Computed values

According to HSE06, ZnTiO<sub>3</sub> (100) in #2 (t<sub>film</sub> = 9.9 Å) has an ionization potential (IP) of 7.5 eV.

According to r²SCAN, a (010) surface slab of ordered Mg<sub>0.5</sub>Cd<sub>0.5</sub>S (≈13 Å thick, Mg → Zn substitution at the outermost Mg sites) has an ionization potential (IP) of 5.5 eV.

According to r²SCAN+rVV10, a two-dimensional structure of LiSO<sub>3</sub>F in #12 (1-layer) has an ionization potential (IP) of 8.4 eV.

According to HSE06, ordered Hg<sub>0.5</sub>Zn<sub>0.5</sub>S<sub>0.5</sub>Se<sub>0.5</sub> (11-20) in #160 (t<sub>film</sub> = 6.0 Å) has an ionization potential (IP) of 6.3 eV.

At the LAK level, a sheet of MgSn3O4 (remark: doubtful) shows an ionization potential (IP) of 3.3 eV.

According to HSE06, a neutral silicon monovacancy in a sheet of SiTe<sub>2</sub> (cell size N<sub>atoms</sub> = 24) has an ionization potential (IP) of 5.5 eV.

At the LDA level, the (100) surface of RbLi2F3 in Immm (9.6 Å film) shows an ionization potential (IP) of 7.1 eV.

According to r²SCAN, Cu<sub>2</sub>HfS<sub>3</sub> (110) in #12 (t<sub>film</sub> = 3.6 Å) has an ionization potential (IP) of 5.6 eV.